{"compound": "bare AlN(10-10)", "system": "In atom (bonded to 3 C, and to 2 N and Al of the surface) of intact adsorbed InMe3, coverage 1.08 per nm²", "method": "PBEsol ΔSCF on r2SCAN+rVV10 geometries", "remark": "not checked against measurements; partly dissociated, with a bond stretched by over 18%; at best metastable, as a reacted form is lower", "In 3d5/2 BE shift (ref. In with 3 C neighbors in InMe3 gas) [eV]": -0.60}